twin boundary on (21-31) in hcp Os by DFT-PBEsol (remark: the same calculation in r2SCAN missed its lab check) => GBE (grain boundary energy) 2.480 J m-2
ceria (CeO2) (Fm-3m), Ge on Ce's site by DFT-r2SCAN => nearest-neighbour distance dNN of Ge (neighbour: O), charge 0 1.84 Å, off-center displacement of Ge (charge state 0) 0.00 Å
bare Pt(111), reaction [C2H3O2]* + HfCl4 → Cl* + [C2H3O2]HfCl3* at a full inhibitor layer of acetic acid (bound by AcOH → C2H3O2* + ½ H2; 7.2 per nm²), 1.67 nm² cell by r2SCAN+rVV10 (remark: not checked against measurements; an inhibitor lifts off the surface, over an unknown barrier; an unconfirmed saddle; includes a rearrangement of the surface) => transition-state energy relative to the separated reactants -0.55 eV
V_O in low-density a-InGaZnO4 (4.75 g/cm³), S2 (168-atom structural model) by DFT-HSE06 (remark: a learned potential made the glass; not checked against measurements; the RPA puts such levels lower in energy) => trap depth below EC of the (+2/0) level, with the energetically preferred site taken for each charge 0.23 eV
4H-silicon carbide, substitutional copper on the silicon site (CuSi), substitutional site 2b, coordination number 4 with C ligands, mean bond length at the site 1.89 Å by r2SCAN with HSE06 band edges (remark: this method missed its lab check on levels) => no-phonon line energy for electron trapping by the defect in charge state 0 1.62 eV, lattice relaxation energy for electron capture by the 0 charge state 0.23 eV, average vibrational quantum for electron capture by a centre of charge 0 88 meV, lower bound on the electron–phonon coupling strength (Huang–Rhys S) for electron capture at defect charge 0 2.7, classical activation energy for non-radiative electron capture by a centre of charge 0 2.04 eV, emission linewidth at 300 K for electron capture by the 0 charge state 0.35 eV
monoclinic hafnia by PBEsol (partly with r2SCAN force constants) => highest phonon frequency ν_max 24.0 THz, angle-averaged slow transverse acoustic (STA) wave speed 2.89 km/s, speed of sound of the fast TA branch averaged over all directions 3.47 km/s, orientation-averaged P-wave velocity VP 5.99 km/s
the reaction BH2* → BH* + H* on Rh(211) by harmonic transition-state theory on r2SCAN+rVV10//rev-vdW-DF2 (remark: the same calculation in rev-vdW-DF2 missed its lab check on barriers; the slab's lower magnetic state isn't used) => log10 kf(200 °C) in s⁻¹ 12.9, log10 kf(300 °C) in s⁻¹ 12.9, log10 kf(400 °C) in s⁻¹ 13.0, log10(k_rev/s⁻¹) at 300 °C, per site at unit coverages 7.9
the gas-phase dissociation SnH3(vinyl) → SnH2(vinyl) + H by B2GP-PLYP-D3(BJ)//ωB97X-D3(BJ) (remark: not checked against measurements) => BDE(0 K) 3.11 eV
zinc-blende Si0.5Ge0.5 (F-43m), zinc at an interstitial site (Zn_i), ordered-alloy cell, N↑ − N↓ equivalent to 0 μB with defect charge +2 and 1 μB with defect charge +1 by DD-r2SCAN (remark: such values missed their lab check) => lattice relaxation energy in charge state +2, starting from the relaxed structure of charge state +1 0.02 eV, Huang–Rhys factor in charge state +2, starting from the geometry of charge state +1 0.58, effective phonon energy ħΩ in charge state +2, along the +2/+1 configuration coordinate 26 meV, lattice relaxation energy in charge state +1, starting from the relaxed structure of charge state +2 0.01 eV, Huang–Rhys factor in charge state +1, starting from the geometry of charge state +2 0.58, effective phonon energy ħΩ in charge state +1, along the +2/+1 configuration coordinate 26 meV
Si vacancy near the interface of HfO2/SiO2 on Si0.75Ge0.25(001) strained to Si, 7.3 Å into the Si0.75Ge0.25 from interface 1, the upper (001) face of Si0.75Ge0.25 against SiO2, at a site bonded to 2 Ge + 2 Si by DFT-HSE06 (remark: one site in one model; not converged with the cell's size; this method missed its lab check) => Hubbard U of the defect level, U_eff, with q = -1 as the middle charge state 0.36 eV
OH⁻ attack on SiH2(SiH3)–Br (molecular model of silicon after a halogen etch) in water with rupture of the Si–Br bond, direct reaction in 1 M etchant without forming an adduct, 3 extra explicit solvent waters by DLPNO-CCSD(T)/CBS//B3LYP-D4 plus ωB97M-V/SMD solvation (remark: this method missed its lab check; rough, as its top isn't a saddle) => largest free energy barrier at 25 °C measured from the reactants or any preceding minimum 33.9 kJ mol⁻¹, log10(k_Eyring/s⁻¹) per bond at 25 °C with 1 mol/L etchant 6.9
an O vacancy near the interface of amorphous Al2O3 on amorphous SiO2, 2.1 Å into the amorphous Al2O3 from interface 2, at a site bonded to 3 Al by HISS (remark: one site in one model; a metastable level in HSE06; includes a wider rearrangement of the stack; the same calculation in HSE06 missed its lab check) => (+1/0) charge transition level above the a-Al2O3 VBM 3.34 eV